{"formula": "theta-Al2O3", "case": "vacancy on the aluminum sublattice (V_Al), charge -2, spin 1/2, on the Al site with 4 O at a mean 1.77 Å, about Cs symmetry, nucleus: Al with 4 O at 1.75 to 1.77 Å, 4.31 Å from the atom with the most spin, mean of 2 alike", "xc": "PBEsol on HSE06 geometries", "remark": "the isotropic part lacks core polarization", "isotropic component of the aluminum-27 hyperfine interaction [MHz]": 1.05, "²⁷Al dipolar hyperfine coupling b (A_∥ = a_iso + 2b) [MHz]": 0.35}
{"formula": "wurtzite AlN", "sg": "P63mc", "case": "oxygen-vacancy pair (O_N–V_N), charge +1, spin 1/2, about Cs symmetry, nucleus: Al with 3 N at 1.87 to 1.90 Å, 3.1 Å from the atom with the most spin, mean of 2 alike", "xc": "PBEsol on HSE06 geometries", "remark": "the isotropic part lacks core polarization", "isotropic component of the aluminum-27 hyperfine interaction [MHz]": 140, "²⁷Al dipolar hyperfine coupling b (A_∥ = a_iso + 2b) [MHz]": 11.4}